Computed values

Q: What does ωB97M(2)//PBE0-D3(BJ) give for the gas-phase reaction Si(CH3)3(OC(CH3)(CHC(CH3)(O))) → Si(CH3)(OC(CH3)(CHC(CH3)(O))) + C2H6 (remark: not checked against measurements)?
A: The 298 K enthalpy of reaction is 138.1 kJ mol⁻¹.

Task: estimate the PBEsol on rescaled r2SCAN geometries (VASP) result for substitutional Sn on the P site at the (111) intrinsic stacking fault in InP (F-43m, cubic) (charge -1, relative to its site in the bulk on the polar fault's lower-energy side) (remark: not checked against measurements; uncertain by about 0.005 eV from the potential step across the fault).
Answer: relative energy of the site in a hexagonally stacked layer 0.4 Å from the fault centre towards the anion-terminated face 0.018 eV, segregation energy in a hexagonally stacked layer 3.0 Å from the fault centre towards the cation face 0.028 eV and segregation energy E_seg (negative if favorable) in locally cubic stacking, 3.9 Å from the fault center on the anion-face side 0.007 eV

Task: estimate the r2SCAN+rVV10 result for HfCl4 on the bare niobium (110) surface (coverage 0.81 per nm², intact) (remark: partly dissociated, with a bond stretched by over 18%; at best metastable, as a reacted form is lower in r2SCAN+rVV10).
Answer: shortest Cl-Nb bond length between adsorbate and surface 2.61 Å, shortest Hf-Nb bond length between adsorbate and surface 2.77 Å and largest change in Hf-Cl bond length on adsorption 0.418 Å

Task: estimate the r2SCAN+rVV10 result for Li in place of Al at the 180° domain wall on (11-20) in wurtzite AlN (the armchair inversion boundary, charge -2, one defect per 107 Å² of wall).
Answer: smallest Li bond length, most stable domain-wall configuration 1.95 Å, q_Bader(Li) at the most stable domain-wall site 0.87 e, shortest lithium bond in the energetically preferred domain 2.02 Å and q_Bader(Li) in the preferred domain 0.87 e

Q: What does transition-state theory on r2SCAN+rVV10 give for the etch step (*Si)GeF3 + HF(g) → *SiH + GeF4(g) (HF breaking the last Ge-Si back bond; once the site has reacted with 2 F2; Ge in place of the reacting Si atom) on Si(100)-(2×1), with one F on each dimer atom (1.18 nm² cell) (remark: this method missed its lab check on barriers)?
A: The log10 of the pseudo-first-order rate constant in s⁻¹ per free site, from the gas at 1 Torr and 25 °C is -23.5, the log10 of the pseudo-first-order rate constant in s⁻¹ per free site, from the gas at 1 Torr and 250 °C is -12.3, the log10 of the pseudo-first-order rate constant in s⁻¹ per free site, from the gas at 1 Torr and 600 °C is -6.2, the log10 of the rate constant (s⁻¹) from the adsorbed state at 25 °C is -20.1, the log10 of the rate constant (s⁻¹) from the adsorbed state at 250 °C is -6.1 and the log10 of the rate constant (s⁻¹) from the adsorbed state at 600 °C is 1.4.

Task: estimate the PBEsol + non-self-consistent spin-orbit coupling on rescaled r2SCAN geometries result for an isolated [10-10] nanowire with a diameter of 0.95 nm, made of Os (P6_3/mmc, hexagonal) (24 atoms per repeat) (remark: functionals differ widely on its moments; run without spin, though it may be magnetic).
Answer: N(E_F) 1.49 states/(eV atom)

Q: What does LAK on r2SCAN geometries give for an O atom (neighbours Ga at 1.82 Å (which has 4 O), Zn at 1.90 Å (4 O), Zn at 1.92 Å (3 O); 2.51 Å from the defect) at an O vacancy holding two H (charge +1; as two H on metals; the missing O was bonded to 3 In and 1 Zn; nearest metals Zn at 1.7 Å, In at 2.3 Å, In at 2.3 Å, In at 2.5 Å and Zn at 3.0 Å) in amorphous InGaZnO4 (remark: a learned potential made the glass; the structure isn't a minimum in HSE06; this form is never the stable one in HSE06)?
A: The one-third of the trace of the ¹⁷O hyperfine tensor is -31.0 MHz, the smallest-magnitude principal value of the ¹⁷O hyperfine tensor is -20.5 MHz, the ¹⁷O HFC tensor principal value of intermediate magnitude is -21.0 MHz and the largest-magnitude principal component of the oxygen-17 hyperfine interaction is -51.5 MHz.

Task: estimate the r²SCAN result for W incorporated on the Zr sublattice (W_Zr) in polar orthorhombic ZrO2 (remark: the spin is unsure).
Answer: μ_W in the PAW sphere at defect charge state q = +1 0.83 μ_B, μ_W in the PAW sphere at defect charge state q = 0 1.65 μ_B, μ_W in the PAW sphere at defect charge state q = -1 2.35 μ_B and μ_W in the PAW sphere at defect charge state q = -3 0.88 μ_B

Q: What does PBE0-D3(BJ)//ωB97X-D3(BJ) give for gaseous Mo(CO)(NO) (name: carbonyl(nitrosyl)molybdenum) (remark: not checked against measurements; the double hybrid and the other functionals disagree; not a one-electron transition, so may not be a spectrum's first strong band)?
A: The vertical electron detachment energy of the anion is 1.24 eV.

Task: estimate the HSE06 on r2SCAN+rVV10 geometries result for polar o-phase HfO2 (Pca2_1) doped with Y on 6.25% of cation sites, with 1.56% of the O sites vacant for charge compensation and a further 1.56% vacant uncompensated (stress-free, one quasi-random Hf30Y2O62 cell) (remark: not checked against measurements).
Answer: calculated E_g (counting any defect levels) 2.23 eV

Q: What does transition-state theory on ωB97M-V//r2SCAN+rVV10 give for the reaction TiCl4 → TiCl3* + Cl* on amorphous Al2O3 with 7.2 OH per nm² (1.11 nm² cell, gas at 10 Pa) (remark: r2SCAN+rVV10 missed its lab check on sticking probabilities; an unconfirmed saddle; one patch of a glass that a learned potential made; other bonds change too; the product can fall back, so it assumes a further step that takes 1 s; the saddle may be that of another motion; the slab has a lower form; with estimated vibrations)?
A: The log10 of the net rate per site in s⁻¹ at 150 °C, for this reaction in the absence of competing ones is -3.5, the log10 of the net rate per site in s⁻¹ at 250 °C, for this reaction in the absence of competing ones is -2.9, the log10 of the net rate per site in s⁻¹ at 350 °C, for this reaction in the absence of competing ones is -3.3 and the log10 of the net rate per site in s⁻¹ at 450 °C, for this reaction in the absence of competing ones is -4.7.

Q: What does transition-state theory on optB88-vdW//r2SCAN+rVV10 (no better than guessing on published processes) give for the initial uptake of (cyclopentadienyl)tris(dimethylamido)hafnium with no inhibitor on bare TiN(100) versus amorphous SiO2 with 4.1 OH per nm² (precursor at 10 Pa) (remark: r2SCAN+rVV10 missed its lab check on sticking probabilities; first steps on ideal surfaces, not a film's selectivity; one patch of a glass that a learned potential made; the limits are for a further step that takes 1 s or no time; the slab has a lower form; this approach missed its lab check on selectivity; uptake on TiN(100) may be too high)?
A: The lower limit of lg(r_TiN(100)/r_SiO2) at 250 °C is -4.2, the lower limit of lg(r_TiN(100)/r_SiO2) at 350 °C is -7.3, the log10(r_TiN(100)/r_SiO2) upper bound (250 °C) is -1.4 and the log10(r_TiN(100)/r_SiO2) upper bound (350 °C) is -2.8.

Task: estimate the RPBE//rev-vdW-DF2 result for CH3CH2C(C)(O)CHCHC* → CH3CH2C(O)CHCHC* + C* on Rh(211).
Answer: activation energy from the adsorbed reactant 0.84 eV

Task: estimate the HSE result for an O vacancy in an W(110)/amorphous HfO2/W(110) stack with 6.2 more O per nm² (5.7 Å from the electrode's outer plane at interface 1, in the amorphous HfO2, at a site bonded to 4 Hf, 8.8×10¹³ per cm²) (remark: one site in one model; includes another atom's leaving its site; the charge is unsure).
Answer: charge state at the electrode Fermi level 2 e

Q: What does ωB97M-V//ωB97X-D3(BJ) give for gaseous CNMe (name: methyl isocyanide)?
A: The weight of C-centered 2s orbitals in the vertical-ionization hole orbital is 49 %, the weight of C-centered 2p orbitals in the vertical-ionization hole orbital is 46 % and the root-mean-square orbital radius r_rms of the electron removed by vertical ionization is 1.0 Å.

Task: estimate the PBE0-D3(BJ)//ωB97X-D3(BJ) result for the gas-phase dissociative electron attachment e⁻ + PMe2(SMe) → PMe2⁻ + SMe (remark: not checked against measurements).
Answer: 0 K thermochemical limit for the reaction 2.33 eV

Q: What does transition-state theory on HSE06-D3(BJ)//r2SCAN+rVV10 give for the reaction Mo(CO)6 → Mo(CO)5* + CO at a full inhibitor layer of benzotriazole (bound by benzotriazole + NH2* → C6H4N3* + NH3; 3.4 per nm²) on amorphous Si3N4 with 4.3×10¹⁴ cm⁻² NH2 and 4.3×10¹⁴ cm⁻² NH (1.16 nm² cell, gas at 10 Pa) (remark: not checked against measurements; a higher saddle may lie on the way; from a constrained structure, not a true saddle; its edge-sharing tetrahedra may be unusually reactive; one patch of a glass that a learned potential made; the constraint may raise the top; the slab has a lower form; with estimated vibrations)?
A: The log10 k_fwd (k_fwd in s⁻¹, adsorbed reactant) at 250 °C is -21.8.

Task: estimate the CCSD(T)//ωB97X-D3(BJ) result for the gas-phase ion-pair formation e⁻ + AlHF → AlH⁺ + F⁻ + e⁻ (remark: not checked against measurements).
Answer: 0 K thermochemical limit for the reaction 10.22 eV

Task: estimate the r2SCAN with HSE06 band edges result for Si incorporated on the Pb sublattice (Si_Pb) in Pb2ZrTiO6 (R3m, rhombohedral) (on the 3a site with 9 O neighbours at a mean 2.77 Å, in the growth that favours it most, with chemical potentials relative to the elements of -4.39 eV for Si and 0 eV for Pb) (remark: not checked against measurements).
Answer: charge-state +2 formation energy (E_F at the VB maximum) -1.33 eV, charge-state +1 formation energy (E_F at the VB maximum) 1.95 eV, charge-state 0 formation energy (E_F at the VB maximum) 4.29 eV and formation energy (E_F = E_g/2) 2.55 eV

Task: estimate the r²SCAN result for an O atom (bonded to 3 In and 1 Zn; 3.27 Å from the defect) at an O vacancy (charge +2; the missing O was bonded to 3 In and 1 Zn; nearest metals Zn at 1.9 Å, In at 2.3 Å, In at 2.4 Å, In at 2.6 Å and In at 3.4 Å) in amorphous In-Ga-Zn oxide (In:Ga:Zn = 3:1:2) (remark: not checked against measurements; a learned potential made the glass; includes a lasting rearrangement of the glass; without the cell's charged background, about 0.2 eV higher per unit of positive charge; with the core hole its sign may differ).
Answer: initial-state contribution to the O 1s binding energy shift from the average over O atoms in the defect-free film 0.41 eV and initial-state ΔBE(O 1s) vs. the same atom without the defect 0.38 eV

Task: estimate the RPBE//rev-vdW-DF2 result for *Ru(OH) → *Ru + *OH on Ru(10-15) (remark: this method puts whole depositions too far uphill).
Answer: reaction energy for separately adsorbed reactants and products -0.19 eV

Q: What does LAK on r2SCAN geometries give for a Zn atom (bonded to 4 O; 3.07 Å from the defect) at interstitial H (charge -1; as H on metal; nearest metals In at 1.9 Å, In at 2.0 Å, Zn at 3.1 Å, Zn at 3.3 Å and Zn at 3.5 Å) in amorphous In-Ga-Zn oxide (In:Ga:Zn = 2:1:2) (remark: such values missed their lab check; a learned potential made the glass; usually not the lowest form at this charge; includes a lasting rearrangement of the glass)?
A: The C_Q(⁶⁷Zn) is -23.1 MHz.

Task: estimate the r²SCAN result for a substitutional O impurity (O_Ge) in diamond-cubic Ge (Fd-3m, cubic) (at the measured lattice, charge -2) (remark: such values missed their lab check; one k-point can split like atoms by about 0.3 eV).
Answer: initial-state Ge 2p core-level binding energy shift relative to the pristine crystal, averaged over 2 atoms at 3.8 Å from the defect center (higher value of 2 inequivalent site types at that distance) -0.17 eV, initial-state Ge 2p core-level binding energy shift relative to the pristine crystal for an atom 4.0 Å from the defect center -0.54 eV, initial-state Ge 2p core-level binding energy shift relative to the pristine crystal for an atom 4.2 Å from the defect center -0.33 eV, initial-state Ge 2p core-level binding energy shift relative to the pristine crystal for an atom 4.3 Å from the defect center -0.34 eV and initial-state E_B(defective) − E_B(pristine) for Ge 2p, averaged over 4 atoms 4.4 Å from the defect center -0.61 eV

Q: What does r2SCAN+rVV10 give for the 4-cation-layer rutile (P42/mnm) TiO2(110) slab in vacuum (2×1 cell, with 2 × (O added as a peroxide) on each face per 38 Å² cell) (remark: not checked against measurements; these methods wrongly put other TiO2 phases below rutile)?
A: The ΔE vs. bulk rutile (P42/mnm) + free O2 at 0 K is 468.6 meV per cation.